First-principles data

As measured, CaSiO3 (wollastonite, P-1) has a formation enthalpy of -1630 kJ/mol (298 K, derived from reaction equilibria, phase equilibrium experiments). According to r²SCAN, CaSiO3 (P21/m, #11) has an E_form of -3.22 eV atom⁻¹.
At the r²SCAN level, YNi2Zn (Pmma, #51) shows an E_form of -0.40 eV atom⁻¹.
According to r²SCAN+rVV10, AgHg2Br5 (Cm) has an E_form of -0.47 eV atom⁻¹.
According to r²SCAN+rVV10, K2LiGdCl6 (Fm-3m, #225) has an E_form of -2.41 eV atom⁻¹.
According to r²SCAN, SrCaZn (P4/mmm, #123) has an E_form of -0.14 eV atom⁻¹.
According to r²SCAN, Ho7Co6Sn23 (P-3m1, #164) has an E_form of -0.35 eV atom⁻¹.
According to r²SCAN, Sc2ZrTiO (P4/mmm) has an E_form of -1.22 eV atom⁻¹.
According to r²SCAN+rVV10, Sn4PoSe3 (Pm, #6) has an E_form of -0.37 eV atom⁻¹.
At the r²SCAN level, Pd3Ge4 (R-3m, #166) shows an E_form of -0.23 eV atom⁻¹.
At the r²SCAN level, ThPu2O6 (P-3m1, #164) shows an E_form of -3.77 eV atom⁻¹.
According to r²SCAN+rVV10, HgGeS (P3m1, #156) has an E_form of -0.12 eV atom⁻¹.
According to r²SCAN+rVV10, C22H34MnN6O12 (P-1, #2) has an E_form of -0.48 eV atom⁻¹.
At the r²SCAN level, ScZrNi2Al4 (Amm2) shows an E_form of -0.69 eV atom⁻¹.
According to r²SCAN+rVV10, Ba5Sb2P (C2/c, #15) has an E_form of -1.20 eV atom⁻¹.
At the r²SCAN level, SrPdZn6 (P4/mmm) shows an E_form of -0.24 eV atom⁻¹.
According to r²SCAN+rVV10, K2TiSnCl8 (P2/m, #10) has an E_form of -1.81 eV atom⁻¹.
According to r²SCAN, MnU2O2Se3 (I4/mmm, #139) has an E_form of -2.22 eV atom⁻¹.
At the r²SCAN level, Ti3TaMn2 (P4/mmm, #123) shows an E_form of -0.04 eV atom⁻¹.
According to r²SCAN, CaAuZn (Pnma) has an E_form of -0.66 eV atom⁻¹.
According to r²SCAN, Th2RuIr3Si4 (P-4m2) has an E_form of -1.13 eV atom⁻¹.
At the r²SCAN level, TiVPt6 (P4/mmm, #123) shows an E_form of -0.72 eV atom⁻¹.
At the r²SCAN level, Sr2Pt4CuAs3 (P-4m2, #115) shows an E_form of -0.78 eV atom⁻¹.
According to r²SCAN+U+rVV10, Hg2In3TiCl6 (C2/m, #12) has an E_form of -1.04 eV atom⁻¹.
According to r²SCAN+rVV10, CsYMgS3 (Cmcm, #63) has an E_form of -1.98 eV atom⁻¹.
At the r²SCAN level, Sc4NiRh2Ga (R-3m, #166) shows an E_form of -0.78 eV atom⁻¹.
At the r²SCAN+rVV10 level, Y6AsTe3S2 (C2/m, #12) shows an E_form of -1.89 eV atom⁻¹.
According to r²SCAN, FePd5Au4 (P4/mmm, #123) has an E_form of -0.12 eV atom⁻¹.
According to r²SCAN+rVV10, Bi2OSF2 (Pmc21, #26) has an E_form of -1.67 eV atom⁻¹.
According to r²SCAN, YMgPtZn (F-43m, #216) has an E_form of -0.72 eV atom⁻¹.
According to r²SCAN, Ti3MoMn2 (P4/mmm, #123) has an E_form of -0.10 eV atom⁻¹.
According to r²SCAN, Sc5Cr2C7 (Cmmm, #65) has an E_form of -0.51 eV atom⁻¹.
According to r²SCAN, KPrP4O12 (C2/c, #15) has an E_form of -2.65 eV atom⁻¹.